ωB97M-V/SMD//B3LYP-D4 predicts that the third intermediate in the aqueous oxidation of the Ge-H bond of GeF3-H by HO2⁻ (3 further explicit waters, etchant at 1 mol/L, multistep oxidation; at this point: adduct) has a Ge-H Wiberg bond order (bond to the leaving group) of 0.83, an intrinsic atomic orbital charge on the central Ge of 1.54 e and an intrinsic atomic orbital charge on the leaving H of -0.18 e.
ωB97M-V/SMD//B3LYP-D4 gives the transition state in the aqueous oxidation of the Ge-H bond of GeH(GeH3)2-H (a cluster model of germanium) by H2O2 (no further explicit waters, etchant at 1 mol/L, one-step oxidation; at this point: Ge-O forms, H-O forms, Ge-H breaks, O-O breaks and H transfer) (remark: a closed shell was kept, though an open one is lower; probably too high, as this functional overestimates saddles with a long O-O bond) a Ge-H Wiberg bond order (bond to the leaving group) of 0.59, an intrinsic atomic orbital charge on the central Ge of 0.19 e, an intrinsic atomic orbital charge on the leaving H of 0.06 e and a Ge-O Wiberg bond order (forming bond) of 0.12.
ωB97M-V/SMD//B3LYP-D4 predicts that the second transition state in the aqueous oxidation of the Ge-H bond of GeF3-H by HO2⁻ (3 further explicit waters, etchant at 1 mol/L, multistep oxidation; at this point: 4 H transfers) has a Ge-H Wiberg bond order (bond to the leaving group) of 0.86, an intrinsic atomic orbital charge on the central Ge of 1.61 e and an intrinsic atomic orbital charge on the leaving H of -0.12 e.
ωB97M-V/SMD//B3LYP-D4 predicts that the second transition state in the aqueous cleavage of the Ge-H bond of Ge(GeH3)F2-H (a cluster model of germanium) by HF2⁻ (3 further explicit waters, etchant at 1 mol/L, associative path; at this point: Ge-F forms and 2 H transfers) has a Ge-H Wiberg bond order (bond to the leaving group) of 0.86, an intrinsic atomic orbital charge on the central Ge of 1.18 e, an intrinsic atomic orbital charge on the leaving H of -0.16 e and a Ge-F Wiberg bond order (forming bond) of 0.31.
ωB97M-V/SMD//B3LYP-D4 predicts that the first transition state in the aqueous cleavage of the Ge-H bond of Ge(SiH3)(OH)2-H (a cluster model of SiGe) by HF2⁻ (3 further explicit waters, etchant at 1 mol/L, associative path; at this point: Ge-F forms and H transfer) has a Ge-H Wiberg bond order (bond to the leaving group) of 0.90, an intrinsic atomic orbital charge on the central Ge of 1.01 e, an intrinsic atomic orbital charge on the leaving H of -0.12 e and a Ge-F Wiberg bond order (forming bond) of 0.06.
ωB97M-V/SMD//B3LYP-D4 predicts that aqueous GeH(GeH3)F-H (before any attack on the bond shown by the dash) has a Ge-H Wiberg bond order (bond to the leaving group) of 0.94, an intrinsic atomic orbital charge on the central Ge of 0.77 e, an intrinsic atomic orbital charge on the leaving H of -0.10 e, a HOMO energy of -9.987 eV and a LUMO energy (may be a diffuse state) of 1.102 eV.
ωB97M-V/SMD//B3LYP-D4 predicts that the transition state in the aqueous cleavage of the Ge-H bond of GeH(GeH3)2-H (a cluster model of germanium) by F⁻ (4 further explicit waters, etchant at 1 mol/L, direct path with no adduct; at this point: Ge-F forms, Ge-H breaks and H transfer) has a Ge-H Wiberg bond order (bond to the leaving group) of 0.22, an intrinsic atomic orbital charge on the central Ge of 0.52 e, an intrinsic atomic orbital charge on the leaving H of -0.25 e and a Ge-F Wiberg bond order (forming bond) of 0.44.
ωB97M-V/SMD//B3LYP-D4 gives the first transition state in the aqueous cleavage of the Ge-H bond of GeH(SiH3)F-H (a cluster model of SiGe) by HF (3 further explicit waters, etchant at 1 mol/L, associative path; at this point: Ge-F forms and 2 H transfers) a Ge-H Wiberg bond order (bond to the leaving group) of 0.94, an intrinsic atomic orbital charge on the central Ge of 0.72 e, an intrinsic atomic orbital charge on the leaving H of -0.11 e and a Ge-F Wiberg bond order (forming bond) of 0.21.
ωB97M-V/SMD//B3LYP-D4 predicts that the transition state in the aqueous oxidation of the Ge-H bond of GeH(GeH3)2-H (a cluster model of germanium) by HO2⁻ (no further explicit waters, etchant at 1 mol/L, one-step oxidation; at this point: Ge-O forms, H-O forms, Ge-H breaks and O-O breaks) (remark: probably too high, as this functional overestimates saddles with a long O-O bond) has a Ge-H Wiberg bond order (bond to the leaving group) of 0.60, an intrinsic atomic orbital charge on the central Ge of 0.11 e, an intrinsic atomic orbital charge on the leaving H of 0.11 e and a Ge-O Wiberg bond order (forming bond) of 0.21.
ωB97M-V/SMD//B3LYP-D4 predicts that the third transition state in the aqueous oxidation of the Ge-H bond of GeF3-H by peracetic acid (3 further explicit waters, etchant at 1 mol/L, multistep oxidation; at this point: Ge-O forms, H-O forms, Ge-H breaks, O-O breaks and 2 H transfers) (remark: probably too high, as this functional overestimates saddles with a long O-O bond) has a Ge-H Wiberg bond order (bond to the leaving group) of 0.52, an intrinsic atomic orbital charge on the central Ge of 1.66 e, an intrinsic atomic orbital charge on the leaving H of -0.04 e and a Ge-O Wiberg bond order (forming bond) of 0.05.